Computed values

DFT (r2SCAN) predicts that MnAu5 in Pmmn has a magnetization M of 0.00 Bohr magnetons per atom.
DFT (PBEsol) predicts that Hf2CoIn in P4/mmm (remark: the magnetic order is undecided) has a largest atomic magnetic moment of 0.74 Bohr magnetons, a magnetisation μ_0M of 0.13 T, an absolute value of the spin polarization at E_F of 10 % and an energy change from FM to the most stable non-FM ordering of 1 meV per magnetic atom.
r2SCAN, for the best-conducting or the mean polarisation gives Sr2NiSi in R3m (remark: above a zero of ε1 at 3.56 eV that is too damped to count) a lowest plasmon resonance energy (max-conductivity or avg. polarization) of 10.78 eV.
DFT (r2SCAN) gives TaGaAl2 in I4/mmm a formation energy from the elements of -0.35 eV/atom.
DFT (r2SCAN) gives AgZnGaS3(105) surface in I-42d a surface energy per unit area of 0.49 J m-2.
DFT (r2SCAN) gives Y2TeO6 in P212121 a theoretical direct gap E_g^dir of 4.16 eV.
DFT (r2SCAN) predicts that T1-pentamolybdenum trisilicide(112) surface has a surface energy per unit area of 2.55 J m-2.
DFT (r2SCAN) gives tetragonal thallium indium ditelluride in I4/mcm (remark: without LO-TO splitting) a highest Γ-point phonon frequency of 186 cm-1.